First-principles data

AgZn3GaS5 in P1, Tl substituting for Zn (site 4 of 6), 1 in 12 by GAM => net spin moment of the cell 0.998 μB, largest spin moment on one atom 0.236 μB
LiNbO2 in P63/mmc, Ir substituting for Li, 25% Ir by PBEsol (remark: doubtful: the moment doesn't fit the electron count, so bands are partly filled on this k-mesh) => net spin moment of the cell 1.787 μB, largest spin moment on one atom 1.582 μB
Sr2PbO4-type Cd2SnO4, Ru at the Cd position, 1 in 8 by r²SCAN (remark: doubtful) => net spin moment of the cell 0.500 μB, largest spin moment on one atom 0.352 μB
kaliochalcite (KH3Cu2S2O10), Au at the Cu position, 1 in 4 by PBEsol (remark: doubtful: a missing or small moment may come from starting with too little spin, or none) => net spin moment of the cell 2 μB
tetragonal SnCr2Te4 in I4_1/amd, #141, neutral vacant Sn site, 28-atom cell by r²SCAN => net spin moment of the cell 24 μB, largest spin moment on one atom 3.462 μB
rhombohedral In4Ga2AlP7 in R3m, #160, neutral vacant In site (site 4 of 4), 42-atom cell by OFR2 (remark: doubtful: the moment doesn't fit the electron count, so bands are partly filled on this k-mesh) => net spin moment of the cell 1.679 μB, largest spin moment on one atom 0.310 μB
NpAsSe in P4/nmm, neutral As vacancy, 24-atom cell by LDA (remark: doubtful) => net spin moment of the cell 29.64 μB
rhombohedral CsCaI3 in R-3c, #167, Se at the I position, 1 in 18 by r²SCAN => net spin moment of the cell 1 μB, largest spin moment on one atom 0.671 μB
monoclinic Ga2Al4N3P3 in Cm, #8, neutral vacant Al site (site 4 of 4), 48-atom cell by TASK (remark: doubtful) => net spin moment of the cell 0.333 μB, largest spin moment on one atom 0.036 μB
YSc2In3N6 in P4/mmm, neutral In vacancy (site 2 of 2), 48-atom cell by r²SCAN+D3(BJ) (remark: doubtful: the moment doesn't fit the electron count, so bands are partly filled on this k-mesh) => net spin moment of the cell 2.561 μB, largest spin moment on one atom 0.280 μB
CuAu-ordered CuInS2 in P-4m2, Mn substituting for Cu, 1 in 8 by LDA (remark: doubtful: the moment doesn't fit the electron count, so bands are partly filled on this k-mesh) => net spin moment of the cell 4.91 μB, largest spin moment on one atom 3.986 μB
akimotoite (MgSiO3) in R-3, #148, Au at the Si position, 25% Au by r²SCAN => net spin moment of the cell 1 μB, largest spin moment on one atom 0.379 μB
BaH2Cu3V2O10 in C2/m, P substituting for O (site 1 of 4), 1 in 20 by r²SCAN (remark: not the ground state; doubtful: two programs disagree under PBEsol) => net spin moment of the cell 2.999 μB, largest spin moment on one atom 0.696 μB
triclinic Co2B2O5 in P-1, #2, Cd at the Co position (site 2 of 2), 1 in 8 by PBEsol => net spin moment of the cell 21 μB, largest spin moment on one atom 2.532 μB
Ag4Br3I in I-42m, neutral Br vacancy (site 2 of 2), 32-atom cell by HSE06 (remark: doubtful) => net spin moment of the cell 1 μB
orthorhombic RbKPtTe2 in Imm2, #44, neutral vacant Pt site, 40-atom cell by LDA (remark: doubtful: the moment doesn't fit the electron count, so bands are partly filled on this k-mesh) => net spin moment of the cell 1.762 μB, largest spin moment on one atom 0.176 μB
monoclinic UCd2O5 in C2/c, #15, neutral interstitial U, 32-atom cell by PBEsol+U => net spin moment of the cell 6 μB, largest spin moment on one atom 1.454 μB
monoclinic ordered SiS1.5Se0.5 in Cm, #8, As at the S position (site 2 of 3), 1 in 24 by mBJ => net spin moment of the cell 1 μB, largest spin moment on one atom 0.417 μB
orthorhombic BaV2O6 in C222, #21, Ti at the vanadium position (site 1 of 2), 1 in 6 by PBEsol+SOC => net spin moment of the cell 0.999 μB, largest spin moment on one atom 0.409 μB, largest orbital moment on one atom, in size 0.003 μB
monoclinic ordered MgIn0.5Al1.5O4 in C2/m, #12, neutral vacant Mg site, 28-atom cell by AM05 => net spin moment of the cell 2 μB, largest spin moment on one atom 0.445 μB
tetragonal CaWO4 in I4_1/a, #88, Bi at the Ca position, 25% Bi by HLE17 => net spin moment of the cell 1 μB, largest spin moment on one atom 0.479 μB
trigonal RbGaPH in P3m1, #156, neutral vacant H site, 36-atom cell by PBEsol => net spin moment of the cell 0.926 μB, largest spin moment on one atom 0.134 μB
CdI2, Ag at the Cd position in a sheet, 1 in 12 by vdW-DF2 => net spin moment of the cell 1 μB, largest spin moment on one atom 0.161 μB
tetragonal Ba3Sn2O7 in I4/mmm, #139, Fe at the Sn position, 1 in 4 by r²SCAN-L => net spin moment of the cell 4 μB, largest spin moment on one atom 3.188 μB